DFT results

- Mo1 Nb2 S6, freestanding sheet: DFT-r2SCAN density of electronic states g(E) within roughly 0.4 eV on either side of the Fermi level 0.594 states/eV per atom
- Hf10 Sb4 Sn1 V1 [No. 5], Hf-site W (6-fold site), substituted fraction x = 1/20: PBEsol+DMFT largest screened d-shell local moment in the paramagnetic phase 0.472 μ_B, highest instantaneous on-site magnetic moment of the d electrons 1.947 μ_B
- Al1 Cr3 Nb2 [No. 166], Al-site In, substituted fraction x = 1/4: DFT-r2SCAN density of electronic states g(E) within roughly 0.4 eV on either side of the Fermi level 0.613 states/eV per atom
- ZrTiZnGa [I-4m2], (100) surface, 8.3 Å film: DFT-PBEsol work function 3.97 eV
- S2 Sn3 Te2 [No. 2]: SOGGA density of electronic states g(E) within roughly 0.4 eV on either side of the Fermi level 0.376 states/eV per atom
- Ge1 I6 Mn2 [No. 162], neutral Mn vacancy, supercell of 27 atoms: DD-RSH-CAM (remark: not the ground state; doubtful: the step to a band edge, which was taken from another method's bands, may not hold here) computed width of the largest electronic gap close to EF 3.442 eV
- Cd3 Cu6 Mg1 Si2 [No. 156]: DFT-r2SCAN E_form -0.07 eV atom⁻¹
- Al2 Ca4 N1(110) surface [No. 141], 8.5-Å-thick slab: DFT-HSE06 work function 2.75 eV
- Mn2 Pu1 Si2 [No. 139]: DFT-r2SCAN density of electronic states g(E) within roughly 0.2 eV on either side of the Fermi level 0.952 states/eV per atom, electron spin polarization in an energy window around EF 29.31 %, maximum atom-resolved spin moment 4.682 μ_B
- Bi1 Cu1 Sr1 [No. 160]: PET-OMat-S (machine-learned potential) single-crystal elastic constant C44 14.26 GPa, Poisson's ratio from the Hill-averaged bulk and shear moduli 0.265, polycrystalline longitudinal elastic wave velocity vl 2.986 km s⁻¹, polycrystalline transverse sound velocity 1.687 km s⁻¹, Debye temperature (elastic) 182.0 K
- Rb2PdH6 [Fm-3m]: DFT-r2SCAN unit-cell parameter a 8.526 Å
- Ba1 Sn2 Sr5 Te8 [No. 38]: PET-OMAD-S (machine-learned potential) E_form -1.35 eV atom⁻¹
- Fe1 Ge1 Ni6 [No. 123], neutral Ni vacancy (next to 4 Fe and 8 Ni), supercell of 32 atoms: DFT-PBEsol density of electronic states g(E) within roughly 0.4 eV on either side of the Fermi level 0.840 states/eV per atom, electron spin polarization in an energy window around EF -27.49 %, total spin moment ms of the cell 20.49 μ_B, maximum atom-resolved spin moment 2.915 μ_B
- ZrNi2In5 [I4/mmm], (100) surface, 8.6 Å film: DFT-r2SCAN density of electronic states g(E) within roughly 0.2 eV on either side of the Fermi level 0.605 states/eV per atom
- cubic Rb2TiF6 [Fm-3m], neutral Ti interstitial, 36-atom cell: r2SCAN+D3(BJ)-ATM (remark: doubtful: the run may have ended in a false, metastable or unconverged electronic or spin state) maximum atom-resolved spin moment 1.418 μ_B
- Cs3 F6 Ir1 [No. 12], Cs-site Ba (6-fold site), substituted fraction x = 1/9: DFT-r2SCAN total spin moment ms of the cell 1 μ_B, maximum atom-resolved spin moment 0.639 μ_B
- Cd2 Mg2 S3 Te1 [No. 160]: DD-r2SCANH computed width of the largest electronic gap close to EF 2.034 eV, computed gap between the highest occupied and lowest unoccupied levels 2.034 eV
- Hf5 S5 Se3 Te2 [No. 8], neutral Se antisite on the Te site (site 1 of 2), 30-atom cell, chemical potentials of the pure elements: rVV10 E_form -0.83 eV
- Al2 As3 Ga2 P1 [No. 42], neutral As self-interstitial, 40-atom cell, chemical potentials of the pure elements: rev-vdW-DF2 (remark: doubtful: it includes the strain energy of another functional's geometry) E_form 3.68 eV
- Ca1 Cd2 Cu9(100) surface [No. 127], 8.3-Å-thick slab: DFT-r2SCAN mean nearest-neighbor separation 2.528 Å, extent of the slab's atomic coordinates along the surface normal 7.007 Å, shortest nearest-neighbor distance 2.385 Å
- BeTe (beryllium telluride) [No. 216]: M06-SX computed width of the largest electronic gap close to EF 2.857 eV, computed gap between the highest occupied and lowest unoccupied levels 2.857 eV [experiment: band gap 2.8 eV (indirect)]
- Al2 Hf6 N1(111) surface [No. 225], 20.1-Å-thick slab: DFT-PBEsol surface energy per unit area 2.03 J m-2
- GeSiC2 [Ama2]: rMS-RPBEl density of electronic states g(E) within roughly 0.2 eV on either side of the Fermi level 0.252 states/eV per atom
- melilite-type Ba₂CuGe₂O₇, O-site F (next to 2 Ge), substituted fraction x = 1/28: r2SCAN+rVV10 substitutional energy 0.23 eV
- Fe3Co3Ga2 [Pmmm], Pt substituting for Fe (next to 4 Fe and 4 Ga), 16.7% Pt: DFT-HSE06 density of electronic states g(E) within roughly 0.4 eV on either side of the Fermi level 0.213 states/eV per atom, electron spin polarization in an energy window around EF 19.56 %, total spin moment ms of the cell 24.46 μ_B, maximum atom-resolved spin moment 3.310 μ_B
- Pt3 Sn4 U3 [No. 220]: DFT (LDA) (remark: not the ground state) density of electronic states g(E) within roughly 0.4 eV on either side of the Fermi level 2.188 states/eV per atom, electron spin polarization in an energy window around EF 42.99 %, maximum atom-resolved spin moment 0.882 μ_B
- Cd1 Mg1 Te3 Zn1(010) surface [No. 8], 8.9-Å-thick slab: DFT-HSE06 computed energy gap 2.73 eV
- beta-Nb2C [P-31m], (11-20) surface, 5.4 Å film: DFT-r2SCAN density of electronic states g(E) within roughly 0.2 eV on either side of the Fermi level 0.924 states/eV per atom
- In3 Ir1(110) surface [No. 62], 13.9-Å-thick slab: DFT-PBEsol work function 4.30 eV
- Ba1 P2 Pd2 Sr1(11-20) surface [No. 164], 8.3-Å-thick slab: HISS (remark: doubtful) electron affinity 3.29 eV
- Sr2HgGe [Fm-3m], (110) surface, 8.2 Å film: HSEsol+SOC computed energy gap 0.00 eV
- Ir3 Mg2 Sb1 [No. 164]: SevenNet-0 (machine-learned potential) E_form -0.34 eV atom⁻¹